Task: estimate the r²SCAN+rVV10 result for Nd6MgS8 in Fm-3m.
Answer: mean atomic volume 24.6 Å³/atom